| formula | space group | case | theory | remark | result |
|---|---|---|---|---|---|
| Ge2 Nb1 Si2 Ti3 | Pmmm | uniaxially strained by +0.75% along [010] | DFT-PBEsol | doubtful: the k-mesh, or the interpolation on it, may be too coarse | DOS within ~0.2 eV of E_F 0.614 states/eV per atom |
| CuAu-type NiPt | - | - | EAM (force field) | - | elastic tensor component C44 87.49 GPa; Poisson's ratio (Hill) 0.378; polycrystalline P-wave velocity 4.171 km/s; v_t (polycrystal) 1.849 km/s; Debye temperature Θ_D from the average sound velocity 267.0 K |
| Mo1 N2 W1 | P3m1 | -1% (0001) biaxial strain | DFT-PBE | - | DOS within ~0.4 eV of E_F 0.403 states/eV per atom; energy relative to the unstrained structure 3.946 meV per atom; mean in-plane stress (negative in compression) -6.492 GPa |
| Mg6 Se1 Te7 Zn2 | Imm2 | -0.75% (001) biaxial strain | DFT (LDA) | - | effective mass of electrons 0.25 m_e |
| Se3 Te1 W2 | - | atomically thin sheet | Stillinger-Weber (force field) | - | lowest optical phonon frequency at Γ (imaginary shown as negative) 106.6 cm^-1 |
| As2 B1 In1 | P-4m2 | +4.5% (001) biaxial strain | DFT-r2SCAN | - | volume per atom 22 Å³/atom |
| potassium niobate | Pm-3m | - | DFT-r2SCAN | doubtful: it includes the strain energy of another functional's geometry | energy difference ΔE with respect to the R3m phase 6.96 meV per atom |
| Ag1 Cu1 S2 | P21/c | - | DFT-PBE | doubtful | length of lattice vector b 4.732 angstrom |
| Mo1 Si6 W2 | C222 | uniaxially strained by -1.5% along [001], zero transverse strain | DFT-HSE06 | doubtful: it includes the strain energy of another functional's geometry | energy relative to the unstrained structure 0.703 meV per atom |
| barium nitridoborate | P212121 | - | DFT-PBEsol | - | maximum first-shell bond length around boron 1.355 angstrom |
| Ag1 Au1 In6 | R-3m | - | DFT-PBE | - | volume per atom 25 Å³/atom |
| C5 Ta3 Ti2 | C2/m | uniaxially strained by +1.5% along [010], zero transverse strain | MACE-MPA-0 (machine-learned potential) | - | energy relative to the unstrained structure 4.982 meV per atom; applied uniaxial stress (σ > 0 for tension) 9.625 GPa |
| Mn6NiAlC2 | P4/mmm | - | DFT-PBEsol | - | bulk elastic modulus 199 GPa |
| Au3 Mg1 | Pm-3m | - | DFT-PBE | - | DOS within ~0.2 eV of E_F 0.325 states/eV per atom; average Fermi velocity 10.62 10⁵ m/s; arithmetic mean of the Voigt and Reuss shear moduli 26.41 GPa; Hill-averaged Young's modulus 73.42 GPa; elastic tensor component C11 129.2 GPa; elastic tensor component C12 102.6 GPa |
| Au1 Cs2 O4 | I4/mmm | keeping the Cs2AuF4 lattice | DFT-PBEsol | - | DOS within ~0.2 eV of E_F 2.248 states/eV per atom |
| Ge1 Ni2 Si1 | Pmc21 | +6.75% shear deformation between [010] and [001] | LAK | - | calculated E_g 0.0 eV |